First-principles data

Within r²SCAN+U, CaUSi2O7 [C2] is found to have an electron mass parallel to the b-axis of 6.1 m₀, an electron effective mass in a direction tilted 24 degrees from the perpendicular to the ab plane of 6.8 m₀ and a m<sub>e</sub>* at 7° from [10−1] of 31 m₀.

Within DFT (r2SCAN), chalcopyrite SnBeAs<sub>2</sub> is found to have an in-plane electron effective mass m*<sub>ab</sub> of 0.24 m₀ and a m<sub>e</sub>*[001] of 1.4 m₀.

Within DFT (r2SCAN), TcCaO<sub>4</sub> [I4<sub>1</sub>/a] is found to have an in-plane electron effective mass m*<sub>ab</sub> of 2.4 m₀ and a m<sub>e</sub>*[001] of 48 m₀.

AlInBeSe<sub>4</sub> [I-4] was studied in DFT (r2SCAN), where its in-plane electron effective mass m*<sub>ab</sub> equals 0.20 m₀ and its m<sub>e</sub>*[001] equals 0.52 m₀.

SrCaSe2 [R-3m] was studied in r²SCAN+rVV10, where its in-plane electron effective mass m*<sub>ab</sub> equals 0.40 m₀ and its m<sub>e</sub>*[001] equals 0.39 m₀.

Fe<sub>4</sub>Mn<sub>2</sub>BaO<sub>11</sub> [Cc] was studied in r²SCAN+U, where its electron mass parallel to the b-axis equals 3.7 m₀, its electron effective mass in a direction tilted 12 degrees from the a axis equals 5.0 m₀ and its electron effective mass in a direction tilted 12 degrees from the perpendicular to the ab plane equals 22 m₀.

Within DFT (r2SCAN), In<sub>3</sub>K<sub>2</sub>CsF<sub>12</sub> [R-3m] is found to have an in-plane electron effective mass m*<sub>ab</sub> of 0.61 m₀ and a m<sub>e</sub>*[001] of 0.75 m₀.

NpAc<sub>2</sub>N<sub>2</sub>Te<sub>2</sub> [C2/m] was studied in r²SCAN+rVV10, where its electron mass parallel to the b-axis equals 0.097 m₀, its conduction-band effective mass at 4° from the c axis equals 0.59 m₀ and its m<sub>e</sub>* at 4° from the (100) plane normal equals 1.9 m₀.

ScAgS<sub>2</sub> [R-3m] was studied in DFT (r2SCAN), where its in-plane electron effective mass m*<sub>ab</sub> equals 0.96 m₀ and its m<sub>e</sub>*[001] equals 0.27 m₀.

Within r²SCAN+rVV10, Rb4SnSiS6 [Cm] is found to have an electron mass parallel to the b-axis of 0.90 m₀, an effective mass of electrons along the ab-plane normal of 1.0 m₀ and a m<sub>e</sub>*[100] of 2.9 m₀.

LaI3 [Cmcm] was studied in r²SCAN+rVV10, where its m<sub>e</sub>*[100] equals 1.3 m₀, its electron mass parallel to the b-axis equals 1.5 m₀ and its m<sub>e</sub>*[001] equals 1.5 m₀.

Within r²SCAN+rVV10, CsAg2YCl6 [R3] is found to have an in-plane electron effective mass m*<sub>ab</sub> of 0.44 m₀ and a m<sub>e</sub>*[001] of 0.42 m₀.

Within DFT (r2SCAN), Zr<sub>3</sub>Cu<sub>2</sub>Na<sub>2</sub>S<sub>8</sub> [C2/m] is found to have an electron mass parallel to the b-axis of 0.34 m₀, an effective mass of electrons along the ab-plane normal of 8.4 m₀ and a m<sub>e</sub>*[100] of 22 m₀.

Al<sub>2</sub>AgRbBr<sub>8</sub> [P-3] was studied in r²SCAN+rVV10, where its in-plane electron effective mass m*<sub>ab</sub> equals 0.37 m₀ and its m<sub>e</sub>*[001] equals 0.36 m₀.

MoK<sub>2</sub>Br<sub>4</sub>F<sub>2</sub> [Fmmm] was studied in r²SCAN+U+rVV10, where its electron mass parallel to the b-axis equals 2.6 m₀ and its m<sub>e</sub>*[100] equals 4.6 m₀.

Within DFT (r2SCAN), Mg2SiSe4 [Pnma] is found to have an electron mass parallel to the b-axis of 0.32 m₀, a m<sub>e</sub>*[100] of 0.39 m₀ and a m<sub>e</sub>*[001] of 1.6 m₀.

Within r²SCAN+rVV10, C<sub>2</sub>H<sub>18</sub>N<sub>8</sub>O<sub>8</sub>P<sub>2</sub> [P-1] is found to have an electron effective mass in a direction tilted 8 degrees from the perpendicular to the ab plane of 0.65 m₀, a m<sub>e</sub>* at 3° from [110] of 0.90 m₀ and a m<sub>e</sub>* at 8° from [1−10] of 1.0 m₀.

Within r²SCAN+rVV10, C10H13NO3 [P-1] is found to have a m<sub>e</sub>* at 24° from [110] of 2.0 m₀, a m<sub>e</sub>* at 8° from [1−10] of 7.4 m₀ and an electron effective mass in a direction tilted 4 degrees from the perpendicular to the ab plane of 15 m₀.

NpFrTe<sub>2</sub> [P6<sub>3</sub>/mmc] was studied in r²SCAN+rVV10, where its in-plane electron effective mass m*<sub>ab</sub> equals 0.38 m₀ and its m<sub>e</sub>*[001] equals 0.64 m₀.

GaYSr<sub>2</sub>Te<sub>5</sub> [Cmc2<sub>1</sub>] was studied in r²SCAN+rVV10, where its m<sub>e</sub>*[100] equals 0.14 m₀, its m<sub>e</sub>*[001] equals 0.25 m₀ and its electron mass parallel to the b-axis equals 2.2 m₀.

Within r²SCAN+U+rVV10, Fr2NiO2 [I4/mmm] is found to have an in-plane electron effective mass m*<sub>ab</sub> of 17 m₀.

Within DFT (r2SCAN), CsMgPO4 [Pnma] is found to have a m<sub>e</sub>*[100] of 0.45 m₀, a m<sub>e</sub>*[001] of 0.47 m₀ and an electron mass parallel to the b-axis of 0.48 m₀.

LiAg2NbSe4 [P-42m] was studied in r²SCAN+rVV10, where its in-plane electron effective mass m*<sub>ab</sub> equals 1.9 m₀ and its m<sub>e</sub>*[001] equals 0.77 m₀.

Within r²SCAN+rVV10, CdBa<sub>2</sub>Te<sub>3</sub> [Pnma] is found to have an electron mass parallel to the b-axis of 0.24 m₀, a m<sub>e</sub>*[100] of 0.52 m₀ and a m<sub>e</sub>*[001] of 1.4 m₀.

Within r²SCAN+rVV10, AgYRaS<sub>3</sub> [C2/m] is found to have an electron mass parallel to the b-axis of 0.34 m₀, a conduction-band effective mass at 2° from the c axis of 0.41 m₀ and a m<sub>e</sub>* at 2° from the (100) plane normal of 1.1 m₀.

AlGaIn2Te4 [C2] was studied in r²SCAN+rVV10, where its electron effective mass in a direction tilted 3 degrees from the perpendicular to the ab plane equals 0.13 m₀, its electron effective mass in a direction tilted 3 degrees from the a axis equals 1.2 m₀ and its electron mass parallel to the b-axis equals 1.7 m₀.

Au<sub>3</sub>Rb<sub>5</sub>Cs<sub>2</sub>O<sub>2</sub> [I4/mmm] was studied in DFT (r2SCAN), where its in-plane electron effective mass m*<sub>ab</sub> equals 0.39 m₀.

Within r²SCAN+U, BaSrFe4O8 [P-31m] is found to have an in-plane electron effective mass m*<sub>ab</sub> of 21 m₀ and a m<sub>e</sub>*[001] of 37 m₀.

ReCdSr<sub>2</sub>O<sub>6</sub> [C2/m] was studied in DFT (r2SCAN), where its electron effective mass in a direction tilted 17 degrees from the perpendicular to the ab plane equals 2.3 m₀, its electron mass parallel to the b-axis equals 2.5 m₀ and its electron effective mass in a direction tilted 17 degrees from the a axis equals 4.5 m₀.

Within r²SCAN+rVV10, Si<sub>2</sub>H<sub>2</sub>S<sub>3</sub> [P-42<sub>1</sub>c] is found to have an in-plane electron effective mass m*<sub>ab</sub> of 0.91 m₀ and a m<sub>e</sub>*[001] of 1.1 m₀.

C9H7Cl2NO [P-1] was studied in r²SCAN+rVV10, where its effective electron mass along a direction 5° from [010] equals 1.9 m₀, its electron effective mass in a direction tilted 13 degrees from the a axis equals 3.1 m₀ and its electron effective mass in a direction tilted 14 degrees from the perpendicular to the ab plane equals 6.1 m₀.

AlGaZn<sub>3</sub>Se<sub>6</sub> [R3] was studied in DFT (r2SCAN), where its in-plane electron effective mass m*<sub>ab</sub> equals 0.22 m₀ and its m<sub>e</sub>*[001] equals 0.16 m₀.